Computed values

| formula | space group | system | theory | remark | result | experiment |
|---|---|---|---|---|---|---|
| titanium niobium oxide (TiNbO4) | I-4m2, tetragonal | - | BLYP | - | near-Fermi-level density of states (DOS, window half-width ≈ 0.2 eV) 0.623 states/eV per atom; near-E_F spin polarization 67.68 %; largest single-site spin moment (m_max) 0.447 μ_B | - |
| WMoS3Se | P3m1 | Fe substituting for Mo, 1 in 4 | r²SCAN+D3(BJ) | - | total magnetic moment per cell 2.067 μ_B; largest single-site spin moment (m_max) 2.429 μ_B | - |
| SSeTe2W2 | P3m1, trigonal | phosphorus atom occupying a sulfur lattice site, 1 of 4 replaced | r²SCAN+rVV10 | - | cell parameter a 3.400 angstrom; unit cell dimension c 13.45 angstrom; average bond length at the dopant site (3 nearest neighbors) 2.418 angstrom; ΔV/V (per-atom volumes) 0.043 % | - |
| intermetallic Mg2Pb | P-3m1, trigonal | (10-10) facet, 5.9 Å thick film | DFT (r2SCAN) | - | mean nearest-neighbor separation 2.958 angstrom; geometric slab thickness excluding atomic radii 3.428 angstrom; shortest interatomic distance 2.953 angstrom | - |
| manganese gallium germanide (MnGaGe) | P4/nmm, tetragonal | (100) facet, 5.9 Å thick film | DFT (PBEsol) | - | magnetic moment 1.0 Bohr magnetons per atom | - |
| β-GaSe | - | 2D form, number of layers: 3 | r²SCAN+D3(BJ) | - | harmonic average of the effective mass of holes over crystal directions 2.712 m0 | - |
| AgBiOTe | P4/nmm, tetragonal | (100) facet, 6.1 Å thick film | SevenNet-l3i5 (machine-learned potential) | - | surface energy per unit area 0.4 J m-2 | - |
| CsCl-type RuSc | - | (110) facet, 18.2 Å thick film | DFT (PBE) | - | near-Fermi-level density of states (DOS, window half-width ≈ 0.2 eV) 0.963 states/eV per atom | - |
| cobalt nickel hydride (Co3NiH4) | Pm-3m, cubic | - | DFT (PBEsol) | - | atomic volume 6 Å3/atom | - |
| tungsten nitride (WN) | P63mc, hexagonal | (10-10) facet, 7.5 Å thick film | DFT (PBEsol) | - | near-Fermi-level density of states (DOS, window half-width ≈ 0.4 eV) 0.574 states/eV per atom | - |
| intermetallic NiAg | P4/mmm, tetragonal | - | PET-OMat-S (machine-learned potential) | - | ΔH_mix from the Fm-3m end members Ni and Ag 281.4 meV per atom | - |
| Br3Cl3Cs2Pb2 | Fmmm, orthorhombic | - | DFT (LDA) | - | harmonic average of the effective mass of holes over crystal directions 0.148 m0 | - |
| intermetallic Cu4Al | R-3m, rhombohedral | (10-11) facet, 9.0 Å thick film | DFT (r2SCAN) | - | WF 4.3 eV | - |
| trirutile F6Li2Ti | - | neutral fluorine-site vacancy (site 2 of 2), 36-atom supercell, elemental reference states | SevenNet-l3i5 (machine-learned potential) | - | formation enthalpy 4.4 eV | - |
| intermetallic AgAu2 | Immm, orthorhombic | (010) facet, 6.1 Å thick film | EAM (force field) | - | surface energy per unit area 1.0 J m-2 | - |
| WGeSi | I4mm | (100) surface, 9.9 Å film | DFT (LDA) | doubtful: it includes the strain energy of another functional's geometry | surface energy per unit area 2.6 J m-2 | - |
| Ag | Fm-3m, cubic | (111) facet, 9.6 Å thick film | RPBE | - | near-Fermi-level density of states (DOS, window half-width ≈ 0.2 eV) 0.305 states/eV per atom | - |
| sphalerite (SZn) | - | (110) facet, 9.5 Å thick film | HSE06+D3(BJ) | - | calculated energy band gap 3.7 eV | bulk SZn (zincblende, F-43m): band gap 3.8 eV (direct) |
| SSeW | P-6m2, hexagonal | neutral tungsten-site vacancy (next to 6 Se), supercell of 24 atoms | PBE+D3(BJ) | - | average nearest-neighbor outward relaxation at the defect site -0.084 angstrom; maximum host-atom displacement Δr_max 0.086 angstrom | - |
| tantalum phosphide (TaP4) | P4/mmm, tetragonal | (101) facet, 5.4 Å thick film | MACE-MPA-0 (machine-learned potential) | - | surface energy per unit area 0.7 J m-2 | - |
| orthorhombic NiSi | Pnma, orthorhombic | (001) facet, 14.1 Å thick film | RPBE | doubtful: it includes the strain energy of another functional's geometry | surface energy per unit area 1.7 J m-2 | - |
| indium gallium aluminum arsenide (InGa2Al2As5) | R3m, rhombohedral | - | DFT (r2SCAN) | - | calculated direct band gap 0.567 eV | - |
| Ge3Si11 | R3m | - | DFT (PBEsol) | - | cell parameter a 3.874 angstrom; unit cell dimension c 66.34 angstrom | - |
| ordered W0.5Mo0.5Te2 | P-3m1, trigonal | bismuth atom occupying a tellurium lattice site (site 3 of 4), 1 of 24 replaced | DFT (PBE) | doubtful: it includes the strain energy of another functional's geometry | energy of substitution 1.5 eV | - |
| intermetallic TaNbRu3Co3 | P4mm, tetragonal | - | optB88-vdW | - | near-Fermi-level density of states (DOS, window half-width ≈ 0.4 eV) 1.113 states/eV per atom | - |
| AsHf2Ni8P3 | Amm2, orthorhombic | - | DFT (r2SCAN) | - | average distance from P to its 6 nearest neighbors 2.244 angstrom | - |
| BrCsF6 | R-3, rhombohedral | (11-20) facet, 8.0 Å thick film | HSE06@PBE | - | VBM depth below vacuum 9.2 eV | - |
| SSeSi | Pban, orthorhombic | bromine atom occupying a selenium lattice site, 1 of 16 replaced | HSEsol | - | calculated HOMO-LUMO energy gap ΔE_HL 1.578 eV; total magnetic moment per cell 1 μ_B; largest single-site spin moment (m_max) 0.245 μ_B | - |
| niobium tin sulfide (NbSnS4) | - | 2D form | DFT (PBE) | - | WF 5.6 eV | - |
| sodium tantalum niobium oxide (Na2TaNbO6) | P4/mmm, tetragonal | - | DFT (r2SCAN) | - | atomic volume 12 Å3/atom | - |
| scandium aluminum oxide (ScAlO3) | R32, rhombohedral | - | GW (G0W0@PBE) | - | calculated energy band gap 7.0 eV | - |
| ordered Ge0.5Si0.5O2 | Cmmm, orthorhombic | (100) facet, 15.3 Å thick film | MACE-MPA-0 (machine-learned potential) | - | surface energy per unit area 1.1 J m-2 | - |